Calculated properties

compound  symmetry  method  energy of formation [eV per atom]
orthorhombic HfV2O6  Pbcn  r2SCAN+U  -2.9